First-principles data

compound, system, theory, remark, result
an O vacancy near the interface of amorphous HfO2 on amorphous SiO2, "0.8 Å into the amorphous SiO2 from interface 1, total charge 0, reaction: the O vacancy + H2 → 2 H on its cations", r²SCAN, one path at one site in one model; the bonds that change differ from those named; may include a change elsewhere in the stack; not checked against measurements, Ea (forward) 2.70 eV; reverse barrier 1.87 eV; reaction energy ΔEr (EFS − EIS) 0.83 eV
O-vacancy defect near the interface of an amorphous Al2O3 film on amorphous InGaZnO4, "2.5 Å into the amorphous InGaZnO4 from interface 2, total charge +1, reaction: H in the O vacancy → the vacancy + H on a nearby anion", HSE, "one path at one site in one model; a doubtful saddle; an end point may not be fully relaxed; may include a change elsewhere in the stack; no saddle lies above both ends; more than one step, with one saddle converged; the path dips below its start; not checked against measurements", Ea (forward) 0.86 eV
"dangling bond on a Ga atom back-bonded to two As and one O, near the interface between Al2O3 and In0.5Ga0.5As(001) terminated by cations", "0.5 Å into the In0.5Ga0.5As from interface 1, the upper cation-terminated (001) face of In0.5Ga0.5As against Al2O3, total charge -1, reaction: Ga-H + H in a bond of the channel → bare Ga + H2", r²SCAN, one path at one site in one model; the bonds that change differ from those named; not checked against measurements, Ea (forward) 0.38 eV; reverse barrier 0.27 eV; reaction energy ΔEr (EFS − EIS) 0.11 eV
regular silicon-silicon bond close to the Si(001)/nitrided SiO2 interface, "1.2 Å into the Si from interface 1, total charge 0, reaction: Si-Si + H2S → Si-SH + H-Si", HSE, one path at one site in one model; not checked against measurements, Ea (forward) 2.09 eV; reverse barrier 1.07 eV; reaction energy ΔEr (EFS − EIS) 1.02 eV
an O vacancy near the interface of amorphous HfO2 on amorphous InGaZnO4, "5.7 Å into the amorphous HfO2 from interface 1, total charge +2, reaction: H in the O vacancy + H on a nearby anion → the vacancy + H2", r²SCAN, one path at one site in one model; the reactants have a lower arrangement; not checked against measurements, Ea (forward) 0.41 eV
an N dangling bond (backed by two Si) near the interface of Si3N4 on the polar faces of Al0.25Ga0.75N, "4.8 Å into the amorphous Si3N4 from interface 2, the N face, (000-1), of Al0.25Ga0.75N against Si3N4, total charge 0, reaction: N• + H2 → N-H + H", r²SCAN, one path at one site in one model; not checked against measurements, Ea (forward) 0.06 eV; reverse barrier 0.40 eV; reaction energy ΔEr (EFS − EIS) -0.34 eV
regular network O atom close to the interface of amorphous HfO2 on amorphous In2O3, "1.6 Å into the amorphous In2O3 from interface 2, total charge +1, reaction: O-H → H on another O, sought towards the channel's middle", HISS, one path at one site in one model; the reactants have a lower arrangement; not checked against measurements, Ea (forward) 0.52 eV; reaction energy ΔEr (EFS − EIS) -0.12 eV
an N vacancy near the interface of Si2N2O on Si(001), "0.2 Å into the Si from interface 1, total charge +1, reaction: the N vacancy + H2 → 2 H on its cations", HSE, one path at one site in one model; not checked against measurements, Ea (forward) 1.09 eV; reverse barrier 2.53 eV; reaction energy ΔEr (EFS − EIS) -1.45 eV
O vacancy near the interface of SiO2 on Si0.5Ge0.5(001) strained to Si, "0.9 Å into the Si0.5Ge0.5 from interface 1, total charge 0, reaction: Si-Si + H2 → Si-H + H-Si", r2SCAN+rVV10, one path at one site in one model; the reactants have a lower arrangement; not checked against measurements, Ea (forward) 1.40 eV; reaction energy ΔEr (EFS − EIS) -0.63 eV
regular network O atom close to the interface of amorphous SiO2 on amorphous InGaZnO4, "6.4 Å into the amorphous InGaZnO4 from interface 1, total charge +1, reaction: O-H → H on another O, sought towards the channel's middle", r²SCAN, one path at one site in one model; the start is hardly a minimum; not checked against measurements, Ea (forward) 0.02 eV; reaction energy ΔEr (EFS − EIS) -0.28 eV
Si3N4/Si(001) interface with a nearby nitrogen vacancy, "2.1 Å into the amorphous Si3N4 from interface 1, total charge +2, reaction: H in the N vacancy → the vacancy + H on a nearby anion", HISS, "one path at one site in one model; more than one step, with one saddle converged; not checked against measurements", Ea (forward) 2.07 eV
C dangling bond back-bonded to three Si atoms near the SiO2/4H-SiC(11-20) interface, "0.8 Å into the 4H-SiC from interface 1, total charge 0, reaction: C• + H2 → C-H + H", LC-ωPBE, one path at one site in one model; the same calculation in HSE06 missed its lab check, Ea (forward) 0.42 eV; reverse barrier 0.63 eV; reaction energy ΔEr (EFS − EIS) -0.21 eV